{"compound": "germanium telluride", "space_group": "P63/mmc", "method": "hybrid DFT (HSE06)", "theoretical band gap [eV]": 0.0, "experiment": "GeTe (amorphous): optical gap = 0.5 eV (300 K, photon energy where absorption coefficient is 100 cm-1, optical absorption)"}
{"compound": "SbI3", "system": "sheet, +1.6% biaxial strain in its plane", "method": "DFT (PBEsol)", "strain energy [meV per atom]": 1.246, "average in-plane stress σ2D (+ tensile, − compressive) [N/m]": 0.243}
{"compound": "ZrNb2RuSi4", "space_group": "Pm", "method": "optB88-vdW", "theoretical band gap [eV]": 0.0}
{"compound": "TaTiN2", "space_group": "P-6m2", "method": "DFT (PBE)", "electronic density of states near the Fermi level (within about 0.2 eV) [states/eV per atom]": 0.674, "avg. Fermi velocity vF [10⁵ m/s]": 2.466}
{"compound": "Pb2SnTiO6", "space_group": "I4mm", "method": "DFT (PBEsol)", "formation energy per atom [eV atom⁻¹]": -1.9}
{"compound": "Ruddlesden-Popper Sr3Fe2O6", "method": "DFT (PBE)", "unit cell dimension a [Å]": 3.896, "unit cell dimension c [Å]": 20.21, "calculated density [g/cm^3]": 5.094, "nearest-neighbor distance averaged over all atoms [Å]": 2.111, "min. O–1NN distance [Å]": 1.937, "distance from oxygen to the furthest atom in its first coordination sphere [Å]": 1.971}
{"compound": "GeSb2SeTe3", "system": "2D sheet, uniaxial strain of +1.2% in the sheet plane, transverse to the shortest primitive vector", "method": "DFT (PBE)", "remark": "doubtful", "electron affinity χ [eV]": 5.2}
{"compound": "Hf2Zr2Ti3N7", "space_group": "R3m", "system": "-0.75% isotropic strain within the (0001) plane", "method": "DFT-LDA", "unit cell dimension a [Å]": 3.072, "unit cell dimension c [Å]": 53.11, "calculated density [g/cm^3]": 8.964, "nearest-neighbor distance averaged over all atoms [Å]": 2.163, "min. Zr–1NN distance [Å]": 2.232, "distance from zirconium to the furthest atom in its first coordination sphere [Å]": 2.236}
{"compound": "Mo4STe7", "space_group": "P3m1", "system": "strained +0.75% in shear between [1-100] and [11-20]", "method": "rev-vdW-DF2", "strain energy [meV per atom]": 0.232, "shearing stress [GPa]": 0.385}
{"compound": "palladium sulfide", "space_group": "P63/mmc", "method": "DFT (r2SCAN)", "electronic density of states near the Fermi level (within about 0.2 eV) [states/eV per atom]": 0.496, "avg. Fermi velocity vF [10⁵ m/s]": 3.662}
{"compound": "ZrSiO4", "space_group": "P4/nbm", "system": "+4.5% shear strain between [100] and [001]", "method": "DFT (PBE)", "theoretical Eg (direct) [eV]": 3.415}
{"compound": "Fe6GaSn", "space_group": "P4/mmm", "system": "at a pressure of 15 GPa", "method": "DFT (r2SCAN)", "net spin moment [μB per atom]": 1.8}